Simulation summary

crystal & space group & system & theory & remark & E_surf [J/m^2] \\
\hline
NaAgIn2Te4 & I-42m & (100) surface, 6.4 Å film & PET-OMat-S (machine-learned potential) & - & 0.41 \\
Zr6GeSb2 & P-62m & (10-10) surface, 13.0 Å film & PET-OMAD-S (machine-learned potential) & - & 1.53 \\
Y4ZnGa3 & Imm2 & (010)-oriented surface, 10.7 Å thick layer & HISS & doubtful: it includes the strain energy of another functional's geometry & 1.41 \\
Ta2Nb9 & C2/m & (001)-oriented surface, 6.2 Å thick layer & DFT-PBEsol & - & 2.77 \\
Hg2ZnTe3 & I-4m2 & (100)-oriented surface, 4.5 Å thick layer & DFT-r2SCAN & - & 0.16 \\
Ca2Ti3O8 & C2/m & (110)-oriented surface, 10.4 Å thick layer & DFT-PBEsol & - & 0.89 \\
InAl4P5 & I-4 & (100)-oriented surface, 13.1 Å thick layer & DFT-PBEsol & doubtful: the cell isn't fully relaxed & 1.55 \\
BaIn2Te4 & I422 & (100)-oriented surface, 16.9 Å thick layer & DFT-HSE06 & - & 0.16 \\